ordered ZrPtSn0.5Si0.5 (R3m, No. 160) by DFT (PBEsol) → B_0 157 GPa
GaNi5As (P4/mmm, No. 123) by DFT (PBEsol) → min. optical phonon freq. at Γ (imag. as negative) 143.8 cm-1, phonon-induced electrical resistivity parallel to the basal plane at 300 K 15.16 μΩ-cm, phonon contribution to the c-axis resistivity at 300 K 10.18 μΩ-cm, total EPC strength λ 0.077, electronic MFP λ_e (T = 300 K) 25.86 nm
Rb2TeO2F4 (C2/m, No. 12) by DFT (PBEsol) → formation enthalpy -2.08 eV/atom
V3TiZr2O2 (Imm2, No. 44) by r2SCAN meta-GGA (remark: doubtful: the cell and its end members may not have kept one structure) → alloy formation enthalpy from the Cmmm parent compounds ZrTi2O and ZrV2O 11.56 meV atom⁻¹
CdRu2Y3 (P4/mmm, No. 123) by r2SCAN meta-GGA (remark: doubtful) → phonon-induced electrical resistivity parallel to the basal plane at 300 K 15.12 μΩ-cm, total EPC strength λ 0.416
W7Cu (C2/m) by r2SCAN+SOC → volume per atom 15.5 Å³ per atom
GaZnCuSr (R3m, No. 160) by PET-OMat-S (machine-learned potential) → formation enthalpy -0.25 eV/atom
Ba2N2H (C2/c, No. 15) by AM05 → formation enthalpy -0.76 eV/atom
TiSi2O6 (P-31m, No. 162) by r2SCAN meta-GGA → calculated band-gap energy 2.58 eV
BeO2 (Pa-3, No. 205) by r2SCAN meta-GGA (remark: doubtful) → m_h* (harmonic average over directions) 1.089 mₑ
IrBaGe2 (R-3m, No. 166) by HSE06 hybrid DFT → calculated band-gap energy 0.00 eV
Sn2SSeTe2 (P3m1) by r2SCAN+D3(BJ) → min. optical phonon freq. at Γ (imag. as negative) 24.26 cm-1
Pb2AgLiI6 (R3, No. 146) by DFT-LDA → calculated lowest direct band-gap energy E_dir 2.273 eV
NiPt2Au9 (C2/m) by r2SCAN meta-GGA (remark: without LO-TO splitting) → maximum zone-center phonon frequency (no LO-TO splitting) 176 cm-1
TaHfN (P3m1, No. 156) by MS2 → volume per atom 14.1 Å³ per atom
ordered Ga0.5Al0.5BP2 (Amm2, No. 38), same cell size and shape as GaAlB2As4 by r2SCAN meta-GGA → mean nearest-neighbour distance 2.218 Å, mean distance d_avg of the 4 nearest atoms from the P site 2.279 Å